Simulation summary

- chalcopyrite AgFeSe2 (I-42d): DFT-r2SCAN magnetic moment 0.00 μB/atom
- Ac3In (Pm-3m): DFT-PBEsol magnetic moment 0.00 μB/atom
- Cl4Li2Mg (R-3): DFT-r2SCAN magnetic moment 0.00 μB/atom
- BiHMgTl (P4/nmm): DFT-r2SCAN magnetic moment 0.00 μB/atom
- BTeZr2 (P63/mmc): r2SCAN+rVV10 magnetic moment 0.00 μB/atom
- Al2BiLaO6 (R3): DFT-r2SCAN magnetic moment 0.00 μB/atom
- CuGe3Pt2 (P-4m2): DFT-r2SCAN magnetic moment 0.00 μB/atom
- Pt4SeS3 (P-4m2): DFT-r2SCAN magnetic moment 0.00 μB/atom
- Al4C6Zr3 (R-3m): DFT-r2SCAN magnetic moment 0.00 μB/atom
- AuGa8 (R-3m): DFT-r2SCAN magnetic moment 0.00 μB/atom
- Li2MgO4Ti (C2): DFT-r2SCAN magnetic moment 0.00 μB/atom
- Ta3Te4 (P63/m): r2SCAN+rVV10 magnetic moment 0.00 μB/atom
- NdB4 (P4/mbm): r2SCAN+rVV10 (remark: 4f moments left out) magnetic moment 0.00 μB/atom
- CdO6SnTe (R3): DFT-HSE06 magnetic moment 0.00 μB/atom
- rock salt baria (Fm-3m): DFT-PBEsol magnetic moment 0.00 μB/atom
- H3NPdRa3 (P63/m): DFT-r2SCAN magnetic moment 0.00 μB/atom
- Cu3Au-type Pt3Sc: DFT-r2SCAN magnetic moment 0.00 μB/atom
- BaO3Po (R3c): r2SCAN+rVV10 magnetic moment 0.00 μB/atom
- Cu3LiS2 (R3m): DFT-HSE06 magnetic moment 0.00 μB/atom
- nitrate of soda (R3m): DFT-r2SCAN magnetic moment 0.00 μB/atom
- B6Na5O12Rb (C2): DFT-r2SCAN magnetic moment 0.00 μB/atom
- Ir15Li2Mo3 (Cmmm): DFT-r2SCAN magnetic moment 0.00 μB/atom
- RhSiP (Pmn21): DFT-r2SCAN magnetic moment 0.00 μB/atom
- Sc3Be3SiAs (R3m): r2SCAN+rVV10 magnetic moment 0.00 μB/atom
- Mg2RhAl (F-43m): DFT-r2SCAN magnetic moment 0.00 μB/atom
- MnP-type vanadium monoarsenide: DFT-PBEsol magnetic moment 0.00 μB/atom
- Ba2GaTl3 (P21/m): DFT-r2SCAN magnetic moment 0.00 μB/atom
- Ag5Yb (F-43m): DFT-r2SCAN magnetic moment 0.00 μB/atom
- Y2PtZn (Fm-3m): DFT-r2SCAN magnetic moment 0.00 μB/atom
- H3LiPd4 (Immm): DFT-r2SCAN magnetic moment 0.00 μB/atom
- zinc molybdenum oxide (P2/c): r2SCAN+rVV10 magnetic moment 0.00 μB/atom
- BeB2N2 (P3m1): DFT-r2SCAN magnetic moment 0.00 μB/atom